Computed values

| formula | symmetry | system | method | result |
|---|---|---|---|---|
| BaScCuSe3 | Cmcm | - | DFT-HSE06 | calculated minimum direct band gap 1.755 eV |
| Ta4W | R-3m | -3% uniaxial strain along [11-20] | DFT-r2SCAN | mean strain normal to the load axis 1.129 % |
| Ni5Ta | No. 65 | -1.5% biaxial strain in the (001) plane | mBEEF | density of electronic states g(E) within roughly 0.2 eV on either side of the Fermi level 0.815 states/eV per atom |
| AgNaC2 | No. 187 | - | DFT-r2SCAN | atomic volume 21.8 A^3/atom |
| Ga4SrBa3Si4 | No. 187 | -1.5% uniaxial strain along [0001] | DFT-PBEsol | density of electronic states g(E) within roughly 0.4 eV on either side of the Fermi level 0.460 states/eV per atom; E(ε) − E(0) 1.342 meV/atom; σ (uniaxial, tension positive) -1.154 GPa |
| NiCuSrP2 | No. 119 | - | PET-OMat-S (machine-learned potential) | arithmetic mean of the Voigt and Reuss shear moduli 60.00 GPa; isotropic Young's modulus in the Voigt–Reuss–Hill (VRH) scheme 147.7 GPa; elastic stiffness constant C11 178.2 GPa; elastic stiffness constant C12 48.84 GPa; elastic stiffness constant C13 59.27 GPa; elastic stiffness constant C33 135.2 GPa |
| HfK2H6 | No. 189 | +1.5% biaxial strain in the (0001) plane, other dimensions held | DFT-r2SCAN | lowest q = 0 optical phonon frequency ν_opt (minus sign if imaginary) 81.56 cm^-1; mean electronic dielectric constant ε∞ 3.488; directionally averaged long-wavelength refractive index 1.867; double refraction (ne − no) 0.178 |
| ZnNiLa2 | No. 38 | +3% biaxial strain in the (001) plane | HISS | density of electronic states g(E) within roughly 0.2 eV on either side of the Fermi level 0.697 states/eV per atom; mean magnitude of the group velocity on the Fermi surface 2.713 10⁵ m/s; E(ε) − E(0) 8.504 meV/atom; average in-plane stress (σxx + σyy)/2 (tensile > 0) 1.648 GPa |